Calculated properties

- cubic perovskite lead(II) titanate: GGA-PBEsol Voigt–Reuss–Hill shear modulus 102.8 GPa, modulus of elasticity (Hill average) 262.5 GPa, elastic tensor component C11 328.6 GPa, elastic tensor component C12 129.5 GPa, elastic tensor component C44 105.0 GPa; vs expt.: C11 = 234 GPa (cubic paraelectric, 783 K), C44 = 62 GPa (cubic paraelectric, 783 K); PbTiO3 (P4mm): Young's modulus = 81 GPa (298 K)